Calculated properties

ordered PbS₀.₂₅Se₀.₅Te₀.₂₅ [Cccm] by DFT (r2SCAN) → strong optical absorption onset E_onset at 10 μm⁻¹ 1.692 eV, optical reflectivity at a wavelength of 589 nm 53.44 %, refractive index at 589 nm 5.805, refractive index at 193 nm 0.900, extinction coefficient κ (λ = 193 nm) 1.340
LiGaS₂ (lithium thiogallate) [I4̄2d] by hybrid DFT (HSE06) → strong optical absorption onset E_onset at 10 μm⁻¹ 4.889 eV, optical reflectivity at a wavelength of 589 nm 13.87 %, refractive index at 589 nm 2.187, extinction coefficient κ (λ = 589 nm) 0.000, refractive index at 193 nm 2.832, extinction coefficient κ (λ = 193 nm) 1.057
cubic potassium niobate, +1% strain along [001], no Poisson relaxation by HISS → strong optical absorption onset E_onset at 10 μm⁻¹ 4.389 eV, optical reflectivity at a wavelength of 589 nm 14.72 %, refractive index at 589 nm 2.245, extinction coefficient κ (λ = 589 nm) 0.000, refractive index at 193 nm 2.337, extinction coefficient κ (λ = 193 nm) 1.345 [observed: unstrained KNbO3 (Amm2): refractive index 2.2912 (single crystal, at 600 nm)]
KCO₂H [Cmcm], under biaxial strain of +2% in the (100) plane by DFT (PBEsol) → strong optical absorption onset E_onset at 10 μm⁻¹ 5.556 eV, optical reflectivity at a wavelength of 589 nm 5.399 %, refractive index at 589 nm 1.605, extinction coefficient κ (λ = 589 nm) 0.000, refractive index at 193 nm 1.495, extinction coefficient κ (λ = 193 nm) 0.673
ordered Sr₂Ta₀.₅Nb₀.₅NO₃ [Amm2] by TASK → strong optical absorption onset E_onset at 10 μm⁻¹ 3.838 eV, optical reflectivity at a wavelength of 589 nm 14.27 %, refractive index at 589 nm 2.186, extinction coefficient κ (λ = 589 nm) 0.222, refractive index at 193 nm 1.770, extinction coefficient κ (λ = 193 nm) 0.866
TlSbF₈ [Amm2] by DFT (r2SCAN) → strong optical absorption onset E_onset at 10 μm⁻¹ 4.453 eV, optical reflectivity at a wavelength of 589 nm 6.568 %, refractive index at 589 nm 1.689, extinction coefficient κ (λ = 589 nm) 0.003, refractive index at 193 nm 1.540, extinction coefficient κ (λ = 193 nm) 0.451
YCl₃ (yttrium chloride) [Pmmn] by HSE06+D3 → strong optical absorption onset E_onset at 10 μm⁻¹ 5.678 eV, optical reflectivity at a wavelength of 589 nm 7.706 %, refractive index at 589 nm 1.769, extinction coefficient κ (λ = 589 nm) 0.000, refractive index at 193 nm 2.136, extinction coefficient κ (λ = 193 nm) 0.147
NaYSSe [R3m] by DFT (PBEsol) → strong optical absorption onset E_onset at 10 μm⁻¹ 2.797 eV, optical reflectivity at a wavelength of 589 nm 23.27 %, refractive index at 589 nm 2.864, extinction coefficient κ (λ = 589 nm) 0.000, refractive index at 193 nm 2.303, extinction coefficient κ (λ = 193 nm) 1.997